{"compound": "BaPd2O3", "space_group": "Cmmm", "method": "PBEsol+DMFT", "theoretical band-gap energy [eV]": 0.57}
{"compound": "GeSiO3", "space_group": "P2/c, #13", "system": "with the lattice vectors of SnSiO3", "method": "HSE", "theoretical band-gap energy [eV]": 4.55}
{"compound": "Pb2SiC", "space_group": "R3m, #160", "method": "r2SCAN+rVV10", "theoretical band-gap energy [eV]": 0.00}
{"compound": "BiP", "space_group": "P21/m, #11", "system": "external pressure of 0.5 GPa", "method": "r²SCAN", "theoretical band-gap energy [eV]": 0.00}